At the WC level, a sulfur-on-selenium substitution in FSeY (Pnma, orthorhombic) (sublattice concentration 1/8) shows a theoretical widest gap in the density of states around EF of 2.369 eV and a theoretical ε(lowest unoccupied) − ε(highest occupied) of 2.369 eV.

According to r2SCAN+SOC, a manganese-on-copper substitution (site 2 of 2) in Cu2TeY2 (P-6m2, hexagonal) (25% Mn-doped) has a DOS within ~0.4 eV of EF of 0.564 states/eV per atom, a largest on-site spin moment of 3.723 Bohr magnetons and a maximum absolute m_orb over all atomic sites of 0.011 Bohr magnetons.

At the PBEsol level, Ba4Bi2S (C2/m, monoclinic) shows a Debye characteristic temperature from elastic data of 152.9 K.

At the GAM level, the (001) surface of CeTiGe (I4/mmm) (7.9 Å film) shows a DOS within ~0.2 eV of EF of 3.353 states/eV per atom, a degree of spin polarisation around EF of 53.23 % and a largest on-site spin moment of 1.242 Bohr magnetons.

At the r2SCAN-L level, a neutral arsenic vacancy in AsMgRu (Pnma, orthorhombic) (24-site supercell, all Δμ = 0 relative to the elemental phases) (remark: doubtful: it includes the strain energy of another functional's geometry) shows a defect formation energy of 2.41 eV.

According to LDA, the (010) surface of Sc6SnZn5 (Cmmm, orthorhombic) (14.2 Å slab) has a workfunction of 3.86 eV.

At the HSE06 level, the (100) surface of SnTi2Zn (I4/mmm, tetragonal) (8.0 Å slab) shows a theoretical energy gap of 0.00 eV.

According to SCAN+rVV10, NdAlH6 (R-3m) has a total magnetic moment per atom of 0.38 μ_B/atom.

At the HSE06 level, neutral antisite arsenic on the indium sublattice (site 1 of 4) in AsIn6NP4 (R3, rhombohedral) (24-site supercell, all Δμ = 0 relative to the elemental phases) (remark: doubtful: it includes the strain energy of another functional's geometry) shows a defect formation energy of 2.09 eV.

According to rev-vdW-DF2, a two-dimensional structure of ordered GeS0.5Se0.5 (P21/c, monoclinic) (2L) has an electron affinity of 3.72 eV.

At the r2SCAN level, the (100) surface of Au2Gd2Sn (P4/mbm, tetragonal) (3.9 Å slab) shows a degree of spin polarisation around EF of 25.84 % and a largest on-site spin moment of 6.889 Bohr magnetons.

At the HSE06 level, neutral antisite germanium on the tin sublattice in ordered Sn0.25Ge0.375Si0.375 (Amm2, orthorhombic) (32-atom simulation cell) shows a theoretical widest gap in the density of states around EF of 0.480 eV and a theoretical ε(lowest unoccupied) − ε(highest occupied) of 0.480 eV.